α-cristobalite SiO2(101) surface with 4.9 single silanol groups per nm², band of the O-H stretch of OH bonded to Al and Si (mixed with the O-H stretch of weakly hydrogen-bonded OH bonded to Si; one mode per cell) at the reacting site after the step O-SiMe3* + Al2Me6 → O-Al2Me5* + SiMe4 (earlier: SiMe3(NMe2) binds at O-H and loses NMe2 as HNMe2), 1.6 nm² per periodic cell by r2SCAN+rVV10 (remark: such values missed their lab check in r2SCAN+rVV10; the product may have lower forms; rough for a hydrogen-bonded group) => anharmonic wavenumber estimated from a Morse potential 3534 1/cm